Simulation summary

Compound	Symmetry	Method	Result	observed
Re8OsPt	P-3m1	r²SCAN	mass density 21.30 g/cm³; energy above the lowest-energy combination of other phases 6 meV/atom; E_coh 7.54 eV atom⁻¹; DOS at E_F 0.54 per eV per atom	-
Cu2HgSnSe4	P-421m	r²SCAN+rVV10	mass density 6.49 g/cm³; energy above the lowest-energy combination of other phases 26 meV/atom; E_coh 3.19 eV atom⁻¹; DOS at E_F 0.02 per eV per atom	Cu2HgSnSe4 (tetragonal, I-42m): density 6.514 g/cm³ (calculated from X-ray lattice parameters)
Be2(BO3)(OH)·H2O	P1	r²SCAN	mass density 2.06 g/cm³; energy above the lowest-energy combination of other phases -2 meV/atom; E_coh 5.31 eV atom⁻¹	Be2(BO3)(OH)(H2O) (berborite, 1T, P3): density 2.05 g/cm³ (calculated from X-ray cell)
Li2PtH3	Immm	r²SCAN	mass density 6.38 g/cm³; energy above the lowest-energy combination of other phases 26 meV/atom; E_coh 3.13 eV atom⁻¹; DOS at E_F 0.08 per eV per atom	-
KMoF7	R3	r²SCAN+rVV10	mass density 3.72 g/cm³; energy above the lowest-energy combination of other phases -16 meV/atom; E_coh 4.33 eV atom⁻¹	-
La2YCu2O4Se2	I4/mmm	r²SCAN	mass density 6.15 g/cm³; energy above the lowest-energy combination of other phases 71 meV/atom; E_coh 5.79 eV atom⁻¹; DOS at E_F 0.39 per eV per atom	-
Mo4RuSi3	I4/mcm	r²SCAN	mass density 8.42 g/cm³; energy above the lowest-energy combination of other phases 71 meV/atom; E_coh 5.73 eV atom⁻¹; DOS at E_F 0.72 per eV per atom	-
C49-titanium disilicide	-	r²SCAN+rVV10	mass density 4.09 g/cm³; energy above the lowest-energy combination of other phases -31 meV/atom; E_coh 5.43 eV atom⁻¹; DOS at E_F 0.24 per eV per atom	density 3.9 g/cm³ (C49)
Sr2LaBiAlO4	P4/nmm	GGA-PBEsol	mass density 6.47 g/cm³; energy above the lowest-energy combination of other phases 38 meV/atom; DOS at E_F 0.07 per eV per atom	-
FeTe	Cmme	r²SCAN	mass density 5.70 g/cm³; energy above the lowest-energy combination of other phases -86 meV/atom; E_coh 3.60 eV atom⁻¹	FeTe (P4/nmm): density 6.8 g/cm³, cohesive energy 650 kJ/mol (heats of formation)
copper(I) oxide (Cu2O)	Fd-3m	r²SCAN+U	mass density 3.18 g/cm³	Cu2O (cuprite, Pn-3m): density 6.14 g/cm³ (298 K, specific gravity)
Li3In3Ge2	P6_3/mcm	r²SCAN	mass density 5.40 g/cm³; energy above the lowest-energy combination of other phases 227 meV/atom; E_coh 2.57 eV atom⁻¹; DOS at E_F 0.33 per eV per atom	-